Computed values

Co₂ReTe₄ (C2/m, no. 12) was studied in r2SCAN+rVV10, where its formation energy equals 0.08 eV/atom.
ScNi₄Zn (F4̄3m, no. 216) was studied in r2SCAN+rVV10, where its formation energy equals -0.38 eV/atom.
ZrTi₂O₆ (P3̄1m, no. 162) was studied in r²SCAN, where its formation energy equals -3.42 eV/atom.
BiNiO₄ (I4₁md, no. 109) was studied in r2SCAN+U, where its formation energy equals -0.92 eV/atom.
PtCrSbO₆ (P4₂nm, no. 102) was studied in r2SCAN+U, where its formation energy equals -1.57 eV/atom.
Ag₂₄SbO₄(PO₄)₇ (I23, no. 197) was studied in r2SCANh, where its formation energy equals -1.18 eV/atom.
CoAl₄ (Cmmm, no. 65) was studied in r²SCAN, where its formation energy equals -0.23 eV/atom. Measurements on CoAl4 (γ) find a formation enthalpy of -161 kJ/mol.
Within r²SCAN, ordered Cd₀.₅Zn₀.₅SiAs₂ (I4̄, no. 82) is found to have a formation energy of -0.23 eV/atom.
Hf15PbGe16 (Cm) was studied in r²SCAN, where its formation energy equals -0.55 eV/atom.
Cd₃₁MnO₁₆Te₁₆ (C2, no. 5) was studied in r²SCAN, where its formation energy equals -0.80 eV/atom.
Within r²SCAN, BaPt₃In₂ (P6/mmm, no. 191) is found to have a formation energy of -0.66 eV/atom.
Hf3GeC2 (P63/mmc) was studied in r²SCAN, where its formation energy equals -1.00 eV/atom.
Ca₁₂BiFe₄Al₃Zr₈Si₄O₄₈ (C2, no. 5) was studied in r2SCAN+U, where its formation energy equals -3.26 eV/atom.
Within r²SCAN, Ni₄ZnGa₃ (R3, no. 146) is found to have a formation energy of -0.32 eV/atom.
CaNiSi (Pnma, no. 62) was studied in r²SCAN, where its formation energy equals -0.51 eV/atom.
Ag2(NO3)I (P212121) was studied in r²SCAN, where its formation energy equals -0.31 eV/atom.